Calculated properties

| Compound | Symmetry | Case | Functional | Result |
|---|---|---|---|---|
| orthorhombic PdBe | Pnma | - | r2SCAN with the RPA's correction | average E<sub>f</sub> of a set of vacancies after RPA correction 1.57 eV |
| L21 Cu<sub>2</sub>HfAl(100) surface | - | - | r²SCAN | surface energy per unit area 2.10 J m-2 |
| Hf2(CN2)N2 | P-3m1 | - | HSE | total magnetic moment per atom 0.00 Bohr magnetons per atom |
| Ni2MnGa | Fm-3m | (110) surface | r²SCAN | surface energy per unit area 1.65 J m-2 |
| hexagonal CsCo<sub>3</sub>InSn<sub>4</sub> | P6/mmm | - | r2SCAN+rVV10 | volumetric mass density 6.48 g/cm^3; energy relative to the most stable decomposition products 108 meV atom⁻¹; energy of cohesion 3.65 eV/atom; Fermi-level density of states 0.57 per eV per atom |
| monoclinic Li<sub>3</sub>BiO<sub>4</sub> | P2/c | - | r2SCAN+rVV10 | volumetric mass density 6.05 g/cm^3; energy relative to the most stable decomposition products -40 meV atom⁻¹; energy of cohesion 4.07 eV/atom |
| orthorhombic RhCuAs(101) surface | Pnma | - | r²SCAN | work function 4.81 eV |
| cubic PtGa(201) surface | P2<sub>1</sub>3 | - | r²SCAN | surface energy per unit area 1.30 J m-2 |